First-principles data

At the transition-state theory on ωB97M(2)//PBE0-D3(BJ) level, the gas-phase reaction SiHMe(OEt)2 + HF → SiMeF(OEt)2 + H2 (remark: not checked against measurements; the barrier from the reactants' complex may be much higher) shows a base-10 logarithm of the per-molecule reaction rate in s⁻¹ at 200 °C and p(co-reactant) = 100 Pa of -9.2, a base-10 logarithm of the per-molecule reaction rate in s⁻¹ at 300 °C and p(co-reactant) = 100 Pa of -7.2 and a base-10 logarithm of the per-molecule reaction rate in s⁻¹ at 400 °C and p(co-reactant) = 100 Pa of -5.8.